{"compound": "Cu₃Ga₃Te₄Se₂", "space_group": "C2, no. 5", "system": "tantalum-on-copper substitution", "method": "the study of a defect (r2SCAN+rVV10, along one configuration coordinate)", "full width at half maximum of the defect emission at 300 K [eV]": 0.22, "Huang-Rhys factor of the defect": 10.3}
{"compound": "Cd₅OS₄", "space_group": "I-4m2, no. 119", "system": "lithium-on-cadmium substitution", "method": "the study of a defect (r2SCAN, along one configuration coordinate)", "full width at half maximum of the defect emission at 300 K [eV]": 0.45, "Huang-Rhys factor of the defect": 28.1}
{"compound": "Ge₄SeS₃", "space_group": "P-1, no. 2", "system": "antimony-on-selenium substitution", "method": "the study of a defect (r2SCAN+rVV10, along one configuration coordinate)", "full width at half maximum of the defect emission at 300 K [eV]": 0.25, "Huang-Rhys factor of the defect": 11.7}
{"compound": "InS", "space_group": "Pnnm, no. 58", "system": "calcium-on-indium substitution", "method": "the study of a defect (r2SCAN, along one configuration coordinate)", "full width at half maximum of the defect emission at 300 K [eV]": 0.40, "Huang-Rhys factor of the defect": 25.5}
{"compound": "tetragonal BaO₂", "system": "phosphorus-on-oxygen substitution", "method": "the study of a defect (r2SCAN, along one configuration coordinate)", "full width at half maximum of the defect emission at 300 K [eV]": 0.61, "Huang-Rhys factor of the defect": 12.2}
{"compound": "MgCd₃Te₄", "space_group": "P-43m, no. 215", "system": "lithium-on-magnesium substitution", "method": "the study of a defect (r2SCAN+rVV10, along one configuration coordinate)", "full width at half maximum of the defect emission at 300 K [eV]": 0.32, "Huang-Rhys factor of the defect": 17.8}
{"compound": "α-TeO₂", "system": "tin-on-tellurium substitution", "method": "the study of a defect (r2SCAN, along one configuration coordinate)", "full width at half maximum of the defect emission at 300 K [eV]": 0.61, "Huang-Rhys factor of the defect": 20.1}
{"compound": "β-Ga₂O₃", "space_group": "C2/m, no. 12", "system": "nickel-on-gallium substitution", "method": "the study of a defect (r2SCAN, along one configuration coordinate)", "full width at half maximum of the defect emission at 300 K [eV]": 0.60, "Huang-Rhys factor of the defect": 13.3}
{"compound": "alpha-Si3N4", "space_group": "P31c", "system": "In on Si's site", "method": "the study of a defect (r2SCAN, along one configuration coordinate)", "full width at half maximum of the defect emission at 300 K [eV]": 0.64, "Huang-Rhys factor of the defect": 9.3}
{"compound": "Ca2LaAgF8", "space_group": "I4/mmm", "system": "Se on F's site", "method": "the study of a defect (r2SCAN, along one configuration coordinate)", "full width at half maximum of the defect emission at 300 K [eV]": 0.63, "Huang-Rhys factor of the defect": 28.7}
{"compound": "Li₈TaNb₇O₂₄", "space_group": "R3, no. 146", "system": "ruthenium-on-niobium substitution", "method": "the study of a defect (r2SCAN, along one configuration coordinate)", "full width at half maximum of the defect emission at 300 K [eV]": 0.62, "Huang-Rhys factor of the defect": 9.5}
{"compound": "Al₁₇O₂₁N₃", "space_group": "P1, no. 1", "system": "arsenic-on-oxygen substitution", "method": "the study of a defect (r2SCAN, along one configuration coordinate)", "full width at half maximum of the defect emission at 300 K [eV]": 0.72, "Huang-Rhys factor of the defect": 17.0}
{"compound": "C₂S₂F₄", "space_group": "Pbca, no. 61", "system": "aluminum-on-carbon substitution", "method": "the study of a defect (r2SCAN+rVV10, along one configuration coordinate)", "remark": "relaxed again to a volume 10% smaller than its try's", "full width at half maximum of the defect emission at 300 K [eV]": 0.53, "Huang-Rhys factor of the defect": 12.1}
{"compound": "CdZn₄Te₅", "space_group": "P3m1, no. 156", "system": "phosphorus-on-tellurium substitution", "method": "the study of a defect (r2SCAN+rVV10, along one configuration coordinate)", "full width at half maximum of the defect emission at 300 K [eV]": 0.19, "Huang-Rhys factor of the defect": 5.1}
{"compound": "zircon ScVO₄", "system": "strontium-on-scandium substitution", "method": "the study of a defect (r2SCAN, along one configuration coordinate)", "full width at half maximum of the defect emission at 300 K [eV]": 0.69, "Huang-Rhys factor of the defect": 15.9}
{"compound": "Sb₈Se₉S₃", "space_group": "P-1, no. 2", "system": "platinum-on-antimony substitution", "method": "the study of a defect (r2SCAN+rVV10, along one configuration coordinate)", "full width at half maximum of the defect emission at 300 K [eV]": 0.32, "Huang-Rhys factor of the defect": 27.9}